Calculated properties

At the rev-vdW-DF2 with HSE06 band edges level, Si-site Li in beta-Si3N4 (chemical potentials referenced to the elemental phases) (remark: an unsure finite-size correction; not checked against measurements) shows a formation energy with Fermi level in mid gap of 3.50 eV and a most stable charge with Fermi level in mid gap of -3 e.